* Cu₂HgSnTe₃S (space group Cm, no. 8): r2SCAN+rVV10 mean atomic volume 27.4 Å³/atom
* AcH₂I (space group P-3m1, no. 164), As_I center: r2SCAN+rVV10, against HSE06's band edges donor ionization energy ΔED from the conduction band edge 2.12 eV, acceptor level above the VBM 2.43 eV, distance of the deepest charge transition level from the closer band edge 1.39 eV
* Cu4O3 (space group I41/amd): DFT-PBEsol shear modulus G 19 GPa, Young's modulus 54 GPa
* La₈Hf₁₅FeIr₁₆ (space group P-4m2, no. 115): DFT-r2SCAN mean atomic volume 22.2 Å³/atom
* monoclinic gallium(III) oxide, Co_Ga center: the study of a defect (r2SCAN, against HSE06's band edges) E_form (mid-gap Fermi level, growth conditions favoring the defect) 0.41 eV
* La₃Al₅O₁₂ garnet, Teᵢ center: the study of a defect (r2SCAN, against HSE06's band edges) E_form (mid-gap Fermi level, growth conditions favoring the defect) 6.47 eV, interstitial formation energy at mid-gap (elemental reference) 6.47 eV
* SiAs₂Se₄ (112) surface (space group Cm, no. 8): r2SCAN+rVV10 (remark: may be polar) surface energy 0.28 J/m2
* YTiSi (space group P4/nmm, no. 129): optB86b-vdW magnetic moment 0.00 μB/atom
* Lu₃AlO₆ (space group Cmc2₁, no. 36): DFT-HSE06 calculated minimum vertical gap between the valence and conduction bands 5.89 eV, calculated band gap including spin-orbit coupling 5.78 eV
* Sr₂Au₃Ga₂ (space group Cmcm, no. 63): DFT-r2SCAN magnetic moment 0.00 μB/atom
* K₂₄Ag₇SbF₄₈ (space group P-1, no. 2): DFT-r2SCAN calculated density 3.34 g/cm^3, energy above the lowest-energy combination of other phases 8 meV per atom, cohesive energy of the solid 3.49 eV per atom
* NaV4O8 (space group Cm): r2SCAN+U mean atomic volume 11.1 Å³/atom
* ZnBeO₂ (space group I-42d, no. 122), neutral Vac_O center, O-rich regime: DFT-r2SCAN defect formation energy 5.26 eV
* Li2MnZrO4 (space group I-4m2): r2SCAN+U maximum magnetic moment on an individual atom 4.15 μB, μ0M 0.00 T, energy by which FM order is favored over the best competing order -47 meV per magnetic atom
* Cs2SeS (space group P21/c): r2SCAN+rVV10 bulk elastic modulus 10 GPa
* TaTe₄ (tantalum tetratelluride) (space group P4/mcc, no. 124), (100)-oriented surface: DFT-r2SCAN E_vac − EF 4.82 eV
* Zr₆ON₂ (013) surface (space group Pnnm, no. 58): DFT-r2SCAN E_vac − EF 3.40 eV
* Sr₆N₃Cl₂F (space group P-3m1, no. 164): G0W0 with spin-orbit coupling calculated band gap 3.16 eV
* AgCuSnTe₃ (space group Cc, no. 9): r2SCAN+rVV10 calculated band gap 0.00 eV
* Sr₁₆MnCr₇Sb₈O₄₈ (space group I4/m, no. 87): r2SCAN+U (remark: the magnetic order is undecided) maximum magnetic moment on an individual atom 3.37 μB, μ0M 0.01 T, energy by which FM order is favored over the best competing order -1 meV per magnetic atom
* Pb3GeO5 (space group P21), (100) surface: r2SCAN+rVV10 surface energy 0.58 J/m2
* HfZrO (0001) surface (space group P3m1, no. 156): DFT-r2SCAN (remark: on the first side of (0001), with the saddle 0.20 eV below the gas) DFT-r2SCAN reaction barrier for NH₃ dissociation starting from the free molecule and clean surface 0.00 eV
* AlSe (aluminum monoselenide) (space group P6₃/mmc, no. 194): r2SCAN+rVV10 mean atomic volume 25.0 Å³/atom
* HfBe₂ (11-22) surface (space group P6/mmm, no. 191): r2SCAN+rVV10 surface energy 2.53 J/m2